Relaxed structures from a DFT study of the gas-phase addition MoOCl4 + HBr → Mo(OH)BrCl4

They can include metastable forms and fragments. Learned potentials proposed many of the starting structures.

A free molecule (1 Br, 4 Cl, 1 H, 1 Mo and 1 O atoms, singlet), relaxed in ωB97X-D3(BJ):
8
pbc="F F F"
Mo 0.124 -0.207 -0.203
Br -0.938 2.072 -0.246
Cl 2.233 0.62 -0.057
Cl 0.238 0.17 -2.423
Cl 1.06 -2.259 0.015
Cl -1.835 -1.288 -0.59
O -0.23 0.053 1.559
H -0.651 0.839 1.946
